monoclinic Sc₈VCu₂ (space group No. 12)
functional: MACE-MPA-0 (machine-learned potential)
lowest optical phonon frequency at Γ (imaginary shown as negative): 63.54 cm^-1

orthorhombic ZrSeTe (space group No. 24), +1% uniaxial strain along [010], other dimensions held
functional: HSE06
calculated bandgap energy: 1.8 eV

tetragonal Ta₄Nb₅ (space group No. 139)
functional: PBEsol
average volume per atom: 18 A^3/atom

Ga4Al2P3As3 (space group Pm), +3.6% uniaxial strain along [100]
functional: r2SCAN
hole eff. mass (directional harmonic avg.): 0.200 m_0
strain energy Es: 11.22 meV atom⁻¹
uniaxial normal stress (compression negative): 4.659 GPa